Simulation summary

monoclinic hafnium(IV) oxide [P2₁/c, #14], complex formed by a lanthanum atom occupying a hafnium lattice site and a tungsten atom occupying a hafnium lattice site, charge +2, spin 1/2, about C1 symmetry, nucleus: Hf with 7 O at 2.01 to 2.24 Å, 2.22 Å from the atom with the most spin | DD-PBE0 on HSE06 geometries (remark: the isotropic part lacks core polarization) | A_iso(¹⁷⁷Hf) -8.27 MHz | ¹⁷⁷Hf dipolar HFC A_dip (A∥ = A_iso + 2A_dip) -0.42 MHz